First-principles data

H-terminated Ge(111) (one H per top Ge) with 2.4 O per nm² adsorbed, in-plane supercell area: 1.25 nm2 by HSE06//r²SCAN+rVV10 (remark: r2SCAN+rVV10 missed its lab check on level shifts) => change in vacuum level on surface modification, aligned to the potential in the slab interior 0.24 eV
initially bare Si(111), with adatoms and rest atoms (2×2), after adsorbing 5.2 F per nm², 1.53 nm² cell by RPBE//r²SCAN+rVV10 (remark: a rebuilt layer, which a real surface needn't reach; r2SCAN+rVV10 missed its lab check on level shifts) => change in vacuum level on surface modification, aligned to the potential in the slab interior 0.82 eV
hydroxylated monoclinic ZrO2(001), with 7.5 bridging OH per nm², after adsorbing 0.9 HCl per nm², 1.07 nm² cell by RPBE//r²SCAN+rVV10 => change in vacuum level on surface modification, aligned to the potential in the slab interior 0.09 eV
tetragonal SrTiO₃(001) with TiO₂ termination, initially bare, after uptake of 2.5 HF/nm², in-plane supercell area: 1.21 nm2 by RPBE//r²SCAN+rVV10 (remark: a rebuilt layer, which a real surface needn't reach) => change in vacuum level on surface modification, aligned to the potential in the slab interior 0.61 eV